Computed values

At the TASK level, a C vacancy near the interface of nitrided SiO2 on the polar faces of 4H-SiC (0.8 Å into the 4H-SiC from interface 2, the C face, (000-1), of 4H-SiC against nitrided SiO2, at a site bonded to 1 O + 3 Si) (remark: one site in one model; shallow levels aren't counted; the defect moves or rebonds away from this site) shows a thermodynamically stable charge state with EF at the 4H-SiC valence band maximum of 2 e and a stable defect charge in the n-type limit (EF = E_CBM) of 4H-SiC of 0.00 e.